Calculated properties

At the HSE06 ΔSCF level, an O atom (bonded to 1 Zn at 2.08 Å, 1 Hf at 2.15 Å and 1 In at 2.20 Å; 4.5 Å from the defect's centre; 1.9 Å into the amorphous InGa3Zn2O8 from the interface) at an O vacancy (charge +2; 2.0 Å into the amorphous HfO2 from the interface) in a stack of amorphous HfO2 film on amorphous InGa3Zn2O8 (remark: atoms' shifts narrowly missed their lab check; one small model of the interface) shows an O 1s binding energy shift with respect to the same atom without the defect of 0.62 eV. According to r2SCAN ΔSCF on HSE06 geometries, an O atom (bonded to 1 Ga at 1.84 Å and 2 Hf at 2.07 to 2.25 Å; 2.6 Å from the defect's centre; 0.7 Å into the amorphous HfO2 from the interface) at an O vacancy (charge +2; 0.5 Å into the amorphous In3GaZn2O8 from the interface) in a stack of amorphous HfO2 film on amorphous In3GaZn2O8 (remark: atoms' shifts narrowly missed their lab check; one small model of the interface; includes a wider rearrangement of the stack) has an O 1s core-electron binding energy shift (ΔCEBE), zeroed at the interior average of the amorphous HfO2 film without the defect of 0.82 eV. According to LAK ΔSCF on r2SCAN geometries, the O atom (of those within 4 Å) whose 1s level changes most at an O vacancy holding one H (charge +1) in amorphous Ga-Zn oxide (Ga:Zn = 5:1) (remark: not checked against measurements; a learned potential made the glass; without the cell's charged background, about 0.2 eV higher per unit of positive charge; some sites include a lasting rearrangement of the glass) has an average O 1s chemical shift from the mean oxygen binding energy in the defect-free film (24 sites) of 0.07 eV, an O 1s core-level binding energy shift relative to the O average in the defect-free film (minimum over 24 sites) of -1.25 eV, a XPS binding-energy shift of O 1s from the oxygen average in the defect-free film (highest value among 24 sites) of 1.10 eV, a relative O 1s binding energy (O mean in the defect-free film set to zero), mean across the 9 sites with 2 Ga + 1 Zn coordination of -0.07 eV and an average O 1s chemical shift for oxygen bonded to 3 Ga (12 sites, relative to the mean oxygen binding energy in the defect-free film) of 0.31 eV. According to r2SCAN ΔSCF, the barium-zirconium pair (Ba(Hf)–Zr(Hf)) in monoclinic HfO2 (charge -2, atom: O with 1 Zr at 1.93 Å, 1 Hf at 2.05 Å and 1 Ba at 2.40 Å, 1.9 Å from the defect) (remark: such values missed their lab check) has an O 1s core-level shift relative to the same site in the perfect crystal of -1.04 eV, an O 1s core-level binding energy shift relative to the average over O sites in the perfect crystal of -1.28 eV, an initial-state O 1s binding-energy shift with respect to the corresponding site in the pristine crystal of -0.94 eV and a screening contribution to the O 1s binding-energy shift with respect to the corresponding site in the pristine crystal of -0.10 eV. At the LAK ΔSCF on r2SCAN geometries level, an O atom (neighbours Ga at 1.88 Å (which has 4 O), Ga at 1.88 Å (4 O), In at 2.37 Å (5 O), In at 2.48 Å (6 O); 2.46 Å from the defect) at interstitial H (charge -1; as H on metal; nearest metals In at 1.8 Å, Ga at 2.2 Å, Zn at 2.6 Å, Zn at 2.7 Å and Ga at 2.9 Å) in In-Ga-Zn oxide (amorphous, 5:1:6 metal atomic ratio) (remark: not checked against measurements; a learned potential made the glass; usually not the lowest form at this charge; without the cell's charged background, about 0.2 eV higher per unit of positive charge) shows an EB(O 1s) − ⟨EB(O 1s, defect-free film)⟩ of 0.71 eV. At the PBEsol ΔSCF on HSE06 geometries level, an O atom (bonded to 2 Si at 1.61 to 1.64 Å with an angle of 145°; 3.5 Å from the defect's centre; 1.0 Å into the amorphous SiO2 from the Si0.75Ge0.25/SiO2 interface at the channel's upper face) at an O vacancy with added H and OH (charge 0; 0.2 Å into the amorphous SiO2 from the Si0.75Ge0.25/SiO2 interface at the channel's upper face) in a stack of HfO2/SiO2/Si0.75Ge0.25(001) (channel strained to Si) (remark: atoms' shifts narrowly missed their lab check; one small model of the interface; the alloy is an ordered stand-in) shows an O 1s binding energy shift with respect to the same atom without the defect of 0.14 eV, an O 1s initial-state shift referenced to the same atom without the defect of 0.16 eV and an O 1s chemical shift due to final-state effects, relative to the same atom in the defect-free system of -0.02 eV. At the PBEsol ΔSCF on r2SCAN geometries level, the lanthanum-silicon pair (La(Al)–Si(Al)) in alpha-Al2O3 [#167] (charge -1, atom: O with 1 Si at 1.69 Å, 2 Al at 1.87 to 2.01 Å and 1 La at 2.42 Å, 1.7 Å from the defect) (remark: such values missed their lab check) shows an O 1s BE shift vs. pristine crystal of -0.05 eV. At the LAK ΔSCF on r2SCAN geometries level, an O atom (neighbours Ga at 1.92 Å (which has 6 O), In at 2.03 Å (4 O), In at 2.20 Å (6 O); 3.03 Å from the defect) at an O vacancy (charge 0; the missing O was bonded to 1 In and 2 Ga; nearest metals In at 1.3 Å, Ga at 1.6 Å, In at 3.5 Å, Ga at 3.5 Å and Ga at 3.5 Å) in amorphous In-Ga oxide (In:Ga = 1:1) (remark: not checked against measurements; a learned potential made the glass; includes a lasting rearrangement of the glass) shows an EB(O 1s) − ⟨EB(O 1s, defect-free film)⟩ of -0.44 eV. At the r2SCAN ΔSCF level, the hafnium-vacancy pair (Hf(Ge)–V(Ge)) in alpha-quartz GeO2 (charge 0, atom: O with 1 Ge at 1.72 Å and 1 Hf at 2.01 Å, 2.0 Å from the defect) (remark: such values missed their lab check) shows an O 1s BE shift vs. pristine crystal of -1.18 eV, an O 1s initial-state CLS vs. defect-free bulk of -1.01 eV and a final-state contribution to the O 1s core-level shift relative to the perfect crystal of -0.17 eV. According to HSE06 ΔSCF on r2SCAN geometries, an O atom (neighbours Zn at 1.88 Å (which has 4 O), Zn at 1.95 Å (4 O), Zn at 1.96 Å (4 O)) in amorphous ternary oxide containing indium and zinc in a mole ratio of 1 to 3 (quenched, defect-free, sample ID 5) (remark: not checked against measurements; a learned potential made the glass) has an EB(O 1s) − ⟨EB(O 1s, defect-free film)⟩ of -0.26 eV. At the HSE06 ΔSCF on r2SCAN+rVV10 geometries level, an O atom (in C3H9O4Si; bonded to O and Si) of the adsorbed product of the step O-SiHMe(OEt)* + O3 → O-SiH(OEt)(OOOMe)* (earlier: SiHMe(OEt)2 binds at O-H and loses OEt as EtOH) on silanol-terminated SiO2 (α-cristobalite, (101) face) with 4.9 single ≡Si–OH sites per nm² (adsorbed at an areal density of 0.61/nm²) (remark: not checked against measurements; the product may have lower forms; less sure, as electrons probably drifted into a level that the hole pulls down) shows an O 1s core-level shift with respect to O bound to another O in gaseous O3 of -3.24 eV. According to r2SCAN ΔSCF, an O atom (neighbours Ga at 1.81 Å (which has 4 O), Zn at 1.99 Å (4 O), In at 2.17 Å (5 O); 2.47 Å from the defect) at an O vacancy (charge +2; the missing O was bonded to 2 In, 1 Ga and 1 Zn; nearest metals Zn at 2.3 Å, In at 2.5 Å, In at 2.7 Å, Ga at 2.9 Å and In at 3.1 Å) in In-Ga-Zn oxide (amorphous, 3:1:1 metal atomic ratio) (remark: not checked against measurements; a learned potential made the glass; without the cell's charged background, about 0.2 eV higher per unit of positive charge) has an EB(O 1s) − ⟨EB(O 1s, defect-free film)⟩ of 0.33 eV. At the r2SCAN ΔSCF level, the indium-hydrogen pair (In(Ga)–H(i)) in monoclinic Ga2O3 (charge +1, on the Ga site with 6 O at 1.94 to 2.07 Å, atom: O with 1 H at 1.00 Å, 2 Ga at 1.93 to 2.12 Å and 1 In at 2.26 Å, 1.0 Å from the defect) (remark: such values missed their lab check) shows an O 1s core-level shift relative to the same site in the perfect crystal of 2.39 eV, an O 1s core-level binding energy shift relative to the average over O sites in the perfect crystal of 2.17 eV, an initial-state O 1s binding-energy shift with respect to the corresponding site in the pristine crystal of 2.02 eV and a screening contribution to the O 1s binding-energy shift with respect to the corresponding site in the pristine crystal of 0.37 eV. According to PBEsol ΔSCF on HSE06 geometries, an O atom (bonded to 1 Ga at 1.85 Å, 1 Zn at 2.02 Å and 2 In at 2.25 to 2.27 Å; 2.3 Å from the defect's centre; 3.2 Å into the amorphous InGaZn4O7 from the interface) at a Zn vacancy with added H (charge -1; 1.4 Å into the amorphous InGaZn4O7 from the interface) in a stack of amorphous HfO2 film on amorphous InGaZn4O7 (remark: atoms' shifts narrowly missed their lab check; one small model of the interface; includes a wider rearrangement of the stack; the passivant doesn't stay bonded at the defect) has an O 1s binding energy shift with respect to the same atom without the defect of 0.05 eV, an O 1s initial-state shift referenced to the same atom without the defect of -0.03 eV and an O 1s chemical shift due to final-state effects, relative to the same atom in the defect-free system of 0.08 eV. According to LAK ΔSCF on r2SCAN geometries, an O atom (bonded to 3 Hf at 2.01 to 2.12 Å; 2.9 Å from the defect's centre; 3.4 Å into the monoclinic HfO2(001) from the electrode's outer plane) at N on O's site (1.7 Å into the monoclinic HfO2(001) from the electrode's outer plane) in a stack of monoclinic HfO2(001) film with Ti3AlC(001) top and bottom electrodes (remark: atoms' shifts narrowly missed their lab check; one small model of the interface; atoms move off their sites; the stack's own moments are left out; the shift's zero is unsure by a few tenths of an eV) has an oxygen 1s core-electron binding energy relative to its average between 3 and 5.5 Å from the metal in defect-free monoclinic HfO2(001) of -0.61 eV. According to r2SCAN ΔSCF on HSE06+D3(BJ) geometries, an O atom (bonded to 2 Hf at 1.91 to 1.97 Å with an angle of 122°; 2.3 Å from the defect's centre; 1.2 Å into the amorphous HfO2 from the interface) at an O vacancy (charge +2; 3.2 Å into the amorphous HfO2 from the interface) in a stack of HfO2 (amorphous) on WS2 (monolayer) (remark: atoms' shifts narrowly missed their lab check; one small model of the interface) has an O 1s binding energy shift with respect to the same atom without the defect of 0.98 eV. According to r2SCAN ΔSCF, an O atom (of a hydroxyl; neighbours In at 2.12 Å (which has 6 O), In at 2.17 Å (5 O); H at 0.970 Å; 0.97 Å from the defect) at interstitial H (charge -1; as a hydroxyl; nearest metals In at 2.6 Å, In at 2.6 Å, Zn at 2.8 Å, In at 2.9 Å and Zn at 3.1 Å) in In-Ga-Zn oxide (amorphous, 2:1:2 metal atomic ratio) (remark: a learned potential made the glass; it may ionize in a larger cell; metals trap two of the electrons, and in HSE06 such forms are almost never as stable as charge +1; without the cell's charged background, about 0.2 eV higher per unit of positive charge) has an EB(O 1s) − ⟨EB(O 1s, defect-free film)⟩ of 1.38 eV. At the PBEsol ΔSCF on HSE06 geometries level, an O atom (bonded to 1 H at 0.97 Å, 3 Zn at 2.07 to 2.27 Å and 1 In at 2.39 Å; bonded to the added H; 7.0 Å into the amorphous InGaZn4O7 from the interface) at N on O's site with added H (charge +5; spin moment 1 μB; 6.7 Å into the amorphous InGaZn4O7 from the interface) in a stack of amorphous Al2O3 on amorphous InGaZn4O7 (remark: atoms' shifts narrowly missed their lab check; one small model of the interface; the mean of any spin-split line; includes a wider rearrangement of the stack; an unsure alignment; atoms move off their sites) shows an O 1s binding energy shift with respect to the same atom without the defect of 2.43 eV. According to PBEsol ΔSCF on HSE06 geometries, an O atom (bonded to 1 H at 0.97 Å, 1 Ga at 1.95 Å and 2 Zn at 2.02 to 2.10 Å; bonded to the added H; 2.4 Å into the amorphous InGa3Zn2O8 from the interface) at W on Ga's site with added H (charge +4; 2.5 Å into the amorphous InGa3Zn2O8 from the interface) in a stack of amorphous Al2O3 film on amorphous InGa3Zn2O8 (remark: atoms' shifts narrowly missed their lab check; one small model of the interface; includes a wider rearrangement of the stack; an unsure alignment; a lower structure may be missing) has an O 1s binding energy shift with respect to the same atom without the defect of 2.89 eV, an O 1s initial-state shift referenced to the same atom without the defect of 2.36 eV and an O 1s chemical shift due to final-state effects, relative to the same atom in the defect-free system of 0.53 eV. At the r2SCAN ΔSCF level, an O atom (neighbours Ga at 1.84 Å (which has 4 O), Zn at 1.91 Å (3 O), Zn at 1.92 Å (4 O); 3.41 Å from the defect) at an O vacancy (charge +2; the missing O was bonded to 1 Ga and 3 Zn; nearest metals Zn at 2.3 Å, Zn at 2.8 Å, Zn at 3.3 Å, Zn at 3.3 Å and Zn at 3.6 Å) in amorphous ternary oxide containing gallium and zinc in a mole ratio of 1 to 2 (remark: not checked against measurements; a learned potential made the glass; includes a lasting rearrangement of the glass; without the cell's charged background, about 0.2 eV higher per unit of positive charge) shows an EB(O 1s) − ⟨EB(O 1s, defect-free film)⟩ of 0.27 eV. At the LAK ΔSCF on r2SCAN geometries level, an O atom (of a hydroxyl; neighbours Ga at 1.88 Å (which has 4 O), Zn at 2.07 Å (5 O); H at 0.969 Å; 0.97 Å from the defect) at interstitial H (charge +1; as a hydroxyl; nearest metals Ga at 2.4 Å, Zn at 2.5 Å, Ga at 2.8 Å, Zn at 2.9 Å and Ga at 3.1 Å) in amorphous In-Ga-Zn oxide (In:Ga:Zn = 3:2:1) (remark: a learned potential made the glass; without the cell's charged background, about 0.2 eV higher per unit of positive charge) shows an EB(O 1s) − ⟨EB(O 1s, defect-free film)⟩ of 1.74 eV. According to r2SCAN ΔSCF on r2SCAN+rVV10 geometries, an O atom (in C6H5CoO; bonded to C, and to Ti of the surface) of the adsorbed product of the step CoCp(CO)2 → Co(C5H5)(CO)* + CO* on clean TiN(100) (adsorbed at an areal density of 0.86/nm²) (remark: not checked against measurements; the product may have lower forms) has an EB(O 1s) plus adsorbate-free surface work function, minus EB of O bonded to C in gaseous CoCp(CO)2 of -4.10 eV, an initial-state part of the O 1s shift (relative to O bonded to C in gaseous CoCp(CO)2, after adding the adsorbate-free surface's work function) of -1.63 eV and a final-state (screening) part of the O 1s shift (relative to O bonded to C in gaseous CoCp(CO)2, after adding the adsorbate-free surface's work function) of -2.47 eV. According to r2SCAN ΔSCF on HSE06+D3(BJ) geometries, an O atom (bonded to 3 Hf at 2.01 to 2.15 Å; 2.4 Å from the defect's centre; 6.5 Å into the amorphous HfO2 from the other interface) at an O vacancy (charge +2; 5.1 Å into the amorphous HfO2 from the interface) in a stack of HfO2 (amorphous) on MoS2 (monolayer) (remark: atoms' shifts narrowly missed their lab check; one small model of the interface; includes a wider rearrangement of the stack) has an O 1s core-electron binding energy shift (ΔCEBE), zeroed at the interior average of the amorphous HfO2 film without the defect of 0.93 eV. At the r2SCAN ΔSCF on HSE06 geometries level, an O atom (bonded to 3 Hf at 2.01 to 2.10 Å; 3.1 Å from the defect's centre; 2.7 Å into the amorphous HfO2 from the interface) at an O vacancy with added 2 H (charge -2; 1.1 Å into the amorphous HfO2 from the interface) in a stack of amorphous HfO2 film on amorphous SiO2 (remark: atoms' shifts narrowly missed their lab check; one small model of the interface) shows an O 1s binding energy shift with respect to the same atom without the defect of -0.76 eV.